[OFR2] Ag2Al (space group Immm, no. 71): density of states within about 0.4 eV of the Fermi level = 0.246 states/eV per atom